Simulation summary

- HfO2/SiO2 on Si(001), Hf atom (bonded to 8 O at 2.08 to 2.46 Å; 2.1 Å into the amorphous HfO2 from the SiO2/HfO2 interface nearest the channel's upper face) in a stack: HSE06 ΔSCF (remark: atoms' shifts narrowly missed their lab check; one small model of the interface; a final state kept from drawing electrons into an empty level; the frozen core made Hf's shifts 21% too large in test molecules) Hf 4f binding energy shift relative to the average inside the amorphous HfO2 0.35 eV
- cerium oxide (CeO2) (Fm-3m), fluorite structure, uniaxial tension along [100], all other stress components relaxed: DFT-r2SCAN (remark: run without spin, though a magnetic state lies lower at the highest stress; past the first instability in r2SCAN) stored elastic energy at 7.5% elongation 69.1 meV/atom, stored elastic energy at 10% elongation 120.3 meV/atom, stored elastic energy at 12.5% elongation 184.3 meV/atom, stored elastic energy at 15% elongation 260.1 meV/atom, stored elastic energy at 17.5% elongation 346.9 meV/atom, stored elastic energy at 20% elongation 443.9 meV/atom
- amorphous InGaZnO4 surface model (OH coverage = 6.9 nm⁻²), band of the umbrella of SiH3 bonded to O (mixed with the antisymmetric deformation of SiH3 bonded to O; one mode per cell) at the reacting site before the step O-SiH3* + H2O → O-SiH2(OH)* + H2 (earlier: SiH3(NiPr2) binds at O-H and loses NiPr2 as HNiPr2), supercell cross-section 1.2 nm²: DFT-PBEsol (remark: such values missed their lab check in r2SCAN+rVV10; one small patch, and a learned potential made the glass) harmonic frequency 927 cm-1
- beta-Ga2O3 (C2/m), N on O's site next to a vacancy of O, on the O site with 4 Ga neighbours at a mean 2.01 Å and the O site with 3 Ga neighbours at a mean 1.87 Å, net spin 0 μB at charge +3 and 1 μB at charge +2: DFT-r2SCAN (remark: the pair isn't bound at some charges; one charge would lose its carrier to a band) mass-weighted lattice relaxation ΔQ between the +3 and +2 charge states 4.05 amu^½ Å, largest shift in atomic position between the relaxed +3 and +2 charge states 0.57 angstrom
- fluorine outdiffusion at the molybdenum (111) surface, 1.9 F atoms/nm², from the lowest-energy site at a depth of 2.15–4.3 Å to the lowest-energy site within 2.15 Å below the surface: BEEF-vdW on rescaled rev-vdW-DF2 geometries (remark: not checked against measurements) overall classical barrier height (ZPE excluded) 0.33 eV
- HfZrO4 (Pc), F on O's site next to N on O's site, polar orthorhombic phase, Hf and Zr in alternate (001) planes, charge -1, spin 1/2, on the O site with 1 Hf and 2 Zr at a mean 2.11 Å and the O site with 2 Hf and 2 Zr at a mean 2.19 Å, about C1 symmetry, nucleus: Zr with 7 O at 2.08 to 2.21 Å, 3.31 Å from the atom with the most spin: DFT-HSE06 (remark: hardly checked against measurements for such a metal; the orbital term is left out, and may be large; the isotropic part lacks core polarization) ⁹¹Zr anisotropic hyperfine coupling constant b (A∥ = a + 2b) -3.43 MHz
- amorphous In-Ga oxide (In:Ga = 1:5), O atom (neighbours Ga at 1.85 Å (which has 5 O), In at 2.04 Å (6 O), In at 2.24 Å (6 O)), defect-free, quenched sample 2, 1 eV broadening, energy scale calibrated to ZnO's measured peak: r2SCAN with half a core hole (remark: not checked against measurements; a learned potential made the glass) absolute height of the 1st of 3 peaks in the oxygen K-edge absorption spectrum 1.06 Mb, O K-edge XANES peak height (absolute cross section, 2nd of 3 peaks) 0.89 Mb, O K-edge XANES intensity at the top of peak 3 of 3 (as a cross section) 1.00 Mb
- gas-phase ion-pair formation e⁻ + CoCp(CO)(CNMe) → CoCp(CNMe)⁻ + CO⁺ + e⁻, CNMe: methyl isocyanide: PBE0-D3(BJ)//ωB97X-D3(BJ) (remark: not checked against measurements; the double hybrid and the other functionals disagree) thermochemical reaction threshold ΔE(0 K) 14.84 eV
- cubic In2O3, F–vacancy complex (F_i–v_In), on In bonded to 6 O at 2.19 Å on average, magnetization 2 μB per cell at charge 0 and 1 μB per cell at charge -1: HISS (remark: the same atoms are lower as another defect; one charge is never the lowest (negative U); such values missed their lab check) vertical excitation energy from the defect level to the CBM, initial charge state -1 2.75 eV
- clean MgO(100) surface, etch step SOCl2(g) → Cl (on 1 Mg) + SOCl (on 2 Mg and 1 O), with the surface's Mg-O parted (SOCl2 breaking its S-Cl bond), supercell cross-section 1.41 nm²: r2SCAN+rVV10 chlorine–sulfur separation in the transition state for the bond that breaks 2.58 angstrom
- (111) face of bare nickel, ordered monolayer of the amine C8H19N (R-NH2 → RNH2*, R = octyl), molecular coverage 5.5 nm⁻², 2 per periodic cell: rev-vdW-DF2 (remark: not checked against measurements; not every molecule is bonded to the surface) reaction energy per molecule relative to the uncoated surface and gas-phase molecules (negative = favorable) -1.37 eV, monolayer formation energy per unit area from the uncoated surface and the gas (negative if favourable) -7.5 eV/nm²
- Cl-covered Co(0001) at a coverage of 4.8 Cl atoms/nm², starting from the clean surface, removal of one surface atom as CoCl2(g), 0.63 nm^2 surface supercell: RPBE//r2SCAN+rVV10 (remark: not checked against measurements; an upper bound) removal energy at the easiest site found, with any ligands taken from the surface 3.99 eV
- gas-phase ligand exchange Ta((CH3)3CN)(N(CH3)2)3 + BCl3 → Ta((CH3)3CN)(N(CH3)2)2Cl + BCl2N(CH3)2: ωB97M-V//ωB97X-D3(BJ) (remark: not checked against measurements) TS enthalpy at 298 K relative to separated reactants (singlet pathway, step 2 of 2) -146.6 kJ/mol
- Be_Ti substitutional defect in amorphous Ti38B25N37, site-averaged: RPBE on r2SCAN geometries (remark: not checked against measurements; a learned potential made the glass) substitutional defect formation energy (bulk Be and bulk Ti reservoirs) 1.60 eV
- amorphous oxide of In and Ga in the atomic ratio 1:2, In atom (bonded to 4 O; to 5 O without the defect; 3.68 Å from the defect) at an O vacancy (charge 0; the missing O was bonded to 3 Ga; nearest metals Ga at 1.4 Å, Ga at 1.6 Å, Ga at 2.3 Å, In at 3.2 Å and In at 3.7 Å): LAK on r2SCAN geometries (remark: such values missed their lab check, which had only other elements; a learned potential made the glass; includes a lasting rearrangement of the glass) C_Q(¹¹⁵In) -347 MHz
- (111) face of bare aluminum, ordered monolayer of the sulfonic acid C8H18O3S (R-SO3H → RSO3* + ½ H2, R = octyl), molecular coverage 4.84 nm⁻², 1 per periodic cell: rev-vdW-DF2 (remark: not checked against measurements; a thicker slab binds a little more weakly) reaction energy per molecule relative to the uncoated surface and gas-phase molecules (negative = favorable) -2.60 eV, monolayer formation energy per unit area from the uncoated surface and the gas (negative if favourable) -12.6 eV/nm²